Formula & Case & Method & Remark & Initial-state O 1s binding energy relative to the average for oxygen in the defect-free film [eV] & Initial-state O 1s core-level binding energy shift relative to the same atom in the defect-free structure [eV] \\
\hline
amorphous In-Ga-Zn-O (In:Ga:Zn = 3:1:1) & O atom (bonded to 2 In and 1 Zn; 3.42 Å from the defect) at interstitial H (charge -1; as H on metal; nearest metals In at 1.9 Å, In at 2.1 Å, In at 2.9 Å, In at 3.2 Å and In at 3.7 Å) & r²SCAN & not checked against measurements; a learned potential made the glass; usually not the lowest form at this charge; includes a lasting rearrangement of the glass; without the cell's charged background, about 0.2 eV higher per unit of positive charge; with the core hole its sign may differ & -0.35 & -0.05 \\
InGaZnO4 in the amorphous phase & O atom (bonded to 2 In, 1 Ga and 1 Zn; 3.09 Å from the defect) at an O vacancy holding one H (charge +1; as H on metal; the missing O was bonded to 1 In, 1 Ga and 1 Zn; nearest metals Ga at 2.0 Å, Zn at 2.0 Å, In at 2.5 Å, Zn at 3.2 Å and In at 3.4 Å) & r²SCAN & not checked against measurements; a learned potential made the glass; without the cell's charged background, about 0.2 eV higher per unit of positive charge; with the core hole its sign may differ & 0.31 & 0.12 \\
Ga2O3 in the amorphous phase & O atom (bonded to 3 Ga; 3.83 Å from the defect) at interstitial H (charge +1; as a hydroxyl; nearest metals Ga at 2.5 Å, Ga at 2.6 Å, Ga at 2.9 Å, Ga at 3.0 Å and Ga at 3.3 Å) & r²SCAN & not checked against measurements; a learned potential made the glass; without the cell's charged background, about 0.2 eV higher per unit of positive charge; with the core hole its sign may differ & 0.26 & 0.02 \\
non-crystalline Ga-Zn oxide of metal composition Ga:Zn = 1:2 & O atom (bonded to 1 Ga and 2 Zn; to 1 Ga and 3 Zn without the defect; 3.16 Å from the defect) at interstitial H (charge -1; as a hydroxyl; nearest metals Ga at 2.3 Å, Zn at 2.3 Å, Zn at 2.4 Å, Zn at 2.6 Å and Zn at 2.7 Å) & r²SCAN & not checked against measurements; a learned potential made the glass; metals trap two of the electrons, and in HSE06 such forms are almost never as stable as charge +1; includes a lasting rearrangement of the glass; without the cell's charged background, about 0.2 eV higher per unit of positive charge; with the core hole its sign may differ & -0.54 & -0.53 \\
non-crystalline Ga-Zn oxide of metal composition Ga:Zn = 1:1 & O atom (bonded to 3 Ga; 2.60 Å from the defect) at interstitial H (charge -1; as H on metal; nearest metals Zn at 1.7 Å, Zn at 1.8 Å, Ga at 2.5 Å, Zn at 3.1 Å and Ga at 3.3 Å) & r²SCAN & not checked against measurements; a learned potential made the glass; usually not the lowest form at this charge; without the cell's charged background, about 0.2 eV higher per unit of positive charge; with the core hole its sign may differ & 0.07 & -0.18 \\
amorphous In-Ga-Zn oxide (In:Ga:Zn = 5:1:3) & O atom (bonded to 3 In and 1 Zn; 3.29 Å from the defect) at an O vacancy (charge +2; the missing O was bonded to 3 In and 1 Zn; nearest metals In at 2.3 Å, In at 2.7 Å, Zn at 2.7 Å, In at 2.8 Å and In at 3.4 Å) & r²SCAN & not checked against measurements; a learned potential made the glass; includes a lasting rearrangement of the glass; without the cell's charged background, about 0.2 eV higher per unit of positive charge; with the core hole its sign may differ & 0.22 & -0.19 \\
non-crystalline In-Ga oxide of metal composition In:Ga = 1:1 & O atom (bonded to 3 In and 1 Ga; 3.00 Å from the defect) at an O vacancy (charge 0; the missing O was bonded to 1 In and 2 Ga; nearest metals Ga at 1.6 Å, In at 1.6 Å, Ga at 2.7 Å, Ga at 3.0 Å and In at 3.2 Å) & r²SCAN & not checked against measurements; a learned potential made the glass; with the core hole its sign may differ & 0.28 & -0.12 \\
amorphous In-Ga-Zn-O (In:Ga:Zn = 1:1:2) & O atom (bonded to 1 In, 1 Ga and 1 Zn; 3.69 Å from the defect) at an O vacancy holding two H (charge +2; as one H on metal and a hydroxyl; the missing O was bonded to 2 In and 2 Zn; nearest metals Zn at 1.8 Å, In at 2.1 Å, In at 2.4 Å, Zn at 3.0 Å and Ga at 3.4 Å) & r²SCAN & not checked against measurements; a learned potential made the glass; without the cell's charged background, about 0.2 eV higher per unit of positive charge; with the core hole its sign may differ & -0.48 & 0.29 \\
amorphous In-Ga-Zn oxide (In:Ga:Zn = 1:1:4) & O atom (bonded to 1 Ga and 2 Zn; 3.49 Å from the defect) at interstitial H (charge +1; as a hydroxyl; nearest metals Zn at 2.3 Å, Zn at 2.4 Å, Zn at 2.5 Å, Zn at 2.6 Å and In at 2.7 Å) & r²SCAN & not checked against measurements; a learned potential made the glass; without the cell's charged background, about 0.2 eV higher per unit of positive charge; with the core hole its sign may differ & -0.27 & 0.00 \\
amorphous In-Ga-Zn-O (In:Ga:Zn = 1:3:6) & O atom (bonded to 1 Ga and 2 Zn; to 1 Ga and 3 Zn without the defect; 2.97 Å from the defect) at interstitial H (charge +1; as a hydroxyl; nearest metals Zn at 2.5 Å, Zn at 2.7 Å, In at 2.7 Å, Zn at 2.7 Å and Ga at 2.8 Å) & r²SCAN & not checked against measurements; a learned potential made the glass; includes a lasting rearrangement of the glass; without the cell's charged background, about 0.2 eV higher per unit of positive charge; with the core hole its sign may differ & -0.41 & -0.12 \\
amorphous In-Ga-Zn-O (In:Ga:Zn = 2:1:2) & O atom (bonded to 4 Zn; to 3 Zn without the defect; 3.45 Å from the defect) at an O vacancy (charge 0; the missing O was bonded to 2 In and 2 Zn; nearest metals In at 2.0 Å, In at 2.2 Å, Zn at 2.6 Å, Zn at 3.1 Å and In at 3.7 Å) & r²SCAN & not checked against measurements; a learned potential made the glass; it may ionize in a larger cell; with the core hole its sign may differ & -0.15 & -0.25 \\
amorphous In-Ga-Zn-O (In:Ga:Zn = 5:1:6) & O atom (bonded to 2 In and 1 Zn; 2.80 Å from the defect) at an O vacancy holding one H (charge +1; as H on metal; the missing O was bonded to 1 In, 1 Ga and 1 Zn; nearest metals Ga at 1.8 Å, In at 2.0 Å, Zn at 2.8 Å, In at 3.4 Å and Zn at 3.7 Å) & r²SCAN & not checked against measurements; a learned potential made the glass; without the cell's charged background, about 0.2 eV higher per unit of positive charge; with the core hole its sign may differ & -0.31 & 0.05 \\